## Li3TeO4H (#11)
r2SCAN+rVV10 results
hole density of states mass: 3.6 m_e
effective density of valence states at 300 K: 1.7e+20 per cm³
distance to the next valence band: 0.44 eV

## In2Pd3P (#63)
r2SCAN results
energy of formation: -0.54 eV/atom

## HfTiMoNi (P4mm)
r2SCAN results
volume: 15.8 Å³/atom

## Al2Au3Pd3 (#189)
r2SCAN results
unscreened plasma energy of free electrons: 6.23 eV
least unscreened plasma energy over polarisations: 5.86 eV
plasmonic quality −ε1/ε2 at 633 nm: 0.73
sunlight absorbed by an opaque piece: 34 %
daylight through a 10 nm film: 42 %
width of hyperbolic range: 0.00 eV

## SnCrLaO6 (#163)
r2SCAN+U results
nearest neighbours (Cr–O): 1.87 Å
nearest neighbours (Sn–O): 2.05 Å
nearest neighbours (La–O): 2.46 Å

## V3Ru4Ga (Pmmm)
r2SCAN results
electrons per atom (filled shells, Ga 4p): 2.3
band centre from the Fermi level (filled shells, Ga 4p): -4.19 eV

## CrTeS (#156)
r2SCAN+rVV10 results
volume: 22.0 Å³/atom

## C14H10FN3O (#2)
r2SCAN+rVV10 results
nearest neighbours (H–N): 1.02 Å
nearest neighbours (C–H): 1.08 Å
nearest neighbours (C–O): 1.24 Å
nearest neighbours (C–N): 1.31 Å
nearest neighbours (C–F): 1.36 Å
nearest neighbours (C–C): 1.38 Å